DFT results

At the rev-vdW-DF2 level, a freestanding sheet of orthorhombic germanium monosulfide (Pnma) (1-layer-thick film) shows a mean distance to the nearest neighbour of 2.417 Å, a height between the outermost atoms of 2.600 Å, a lattice constant a of 3.661 Å and a lattice constant b of 4.352 Å. At the PBEsol level, the (11-20) surface of CoCuSi4 (R-3m) (5.8 Å thick) shows a work function of 5.00 eV. At the PBE level, MnCdV2O7 (C2) shows a volume of 13.6 Å³/atom. According to PBE, a Cl-for-S substitution (next to 3 Cd and 1 Mn) in Cd2MnS3 (P3m1) (site fraction 1/12) (remark: not the ground state; doubtful: the moment doesn't fit the electron count, so bands are partly filled on this k-mesh) has a theoretical gap between filled and empty levels of 0.000 eV. At the PBEsol level, a Sn-for-P substitution (site 1 of 2) in Al5P2As2Sb (Imm2) (site fraction 1/6) (remark: doubtful) shows a net spin moment of the cell of 0.390 μB and a largest spin moment on one atom of 0.035 μB. At the SevenNet-0 (machine-learned potential) level, ScIn3O6 (R3) shows an energy of formation of -2.07 eV/atom. At the PBEsol level, Hf4CN3 (C2/m) shows a density of states within about 0.4 eV of the Fermi level of 0.258 states/eV per atom. According to PBE+D3, a freestanding sheet of Bi2SSeTe (R3m) (2 layers thick) (remark: doubtful) has an ionization energy of 5.39 eV.